DFT results

Crystal  Symmetry  Functional  Result
BiP5  P21/m  r2SCAN  elastic constant C46 -9.3 GPa
VNi15In4 intermetallic  P4/mmm, No. 123  r2SCAN  average partial charge on vanadium by Bader partitioning 1.16 e; average partial charge on nickel by Bader partitioning -0.22 e; average partial charge on indium by Bader partitioning 0.54 e
C11H8CdClN3S  P-1, No. 2  r2SCAN+rVV10  average partial charge on cadmium by Bader partitioning 1.25 e; average partial charge on carbon by Bader partitioning 0.24 e; average partial charge on nitrogen by Bader partitioning -1.35 e; average partial charge on hydrogen by Bader partitioning 0.09 e; average partial charge on sulfur by Bader partitioning 0.16 e; average partial charge on chlorine by Bader partitioning -0.68 e
Y3Mg2Ru intermetallic  Cmmm, No. 65  r2SCAN  Y 4d electron count per atom (filled states) 2.3; occupied Y 4d band centre relative to E_F -1.52 eV; Ru 4d electron count per atom (filled states) 7.5; occupied Ru 4d band centre relative to E_F -1.82 eV
BiAs3 (bismuth arsenide)  Pmm2, No. 25  r2SCAN+rVV10  E_form 0.06 eV atom⁻¹
HfZrPt intermetallic  Pnma, No. 62  r2SCAN  elastic constant C44 55.5 GPa; elastic constant C55 46.3 GPa; elastic constant C66 64.9 GPa
As8Se9  R-3m, No. 166  r2SCAN+rVV10  E_form -0.09 eV atom⁻¹
Mo5CrGa2  P-4m2  r2SCAN  unscreened Drude ħω_p 3.75 eV; lowest principal unscreened plasma frequency 3.58 eV; lowest plasmon energy ħω_pl 21.63 eV; solar energy absorption of an opaque layer 38 %; visible light transmittance of a 10 nm film 13 %; hyperbolic spectral bandwidth Δ(ħω) 0.00 eV
Nd3Si2S8I  C2/c, No. 15  r2SCAN  elastic constant C44 32.2 GPa; elastic constant C55 16.8 GPa; elastic constant C66 30.3 GPa; elastic constant C15 1.2 GPa; elastic constant C25 -7.7 GPa; elastic constant C35 -12.1 GPa
PuAu2Zn intermetallic  R-3m, No. 166  r2SCAN  Zn 3d electron count per atom (filled states) 10; occupied Zn 3d band centre relative to E_F -7.43 eV
LaZn2Sb2 (lanthanum zinc antimonide)  Cmcm, No. 63  r2SCAN  interband part of Im ε(ω) at a photon energy of 3 eV 19; interband part of Im ε(ω) at a photon energy of 5 eV 6.9
Nb4MoRu3 intermetallic  Pmmm, No. 47  r2SCAN  d_NN(Nb–Ru) 2.69 angstrom; d_NN(Nb–Mo) 2.72 angstrom
Zr2Ti3Ir intermetallic  P6_3/mmc, No. 194  r2SCAN  unscreened Drude ħω_p 2.43 eV; lowest plasmon energy ħω_pl 17.52 eV; LSPR quality factor −ε′/ε″ (λ = 633 nm) 0.39; solar energy absorption of an opaque layer 38 %; visible light transmittance of a 10 nm film 25 %; hyperbolic spectral bandwidth Δ(ħω) 0.00 eV
Mg6ZnIn2 intermetallic  P-62m, No. 189  r2SCAN  interband part of Im ε(ω) at a photon energy of 3 eV 7.8; interband part of Im ε(ω) at a photon energy of 5 eV 1.3
K3Hg4F12 (potassium mercury fluoride)  Im-3, No. 204  r2SCAN  E_form -2.00 eV atom⁻¹
CrPd15Cu4 intermetallic  P4/mmm, No. 123  r2SCAN  d_NN(Pd–Cu) 2.71 angstrom; NN Pd–Pd separation 2.71 angstrom; d_NN(Cr–Pd) 2.72 angstrom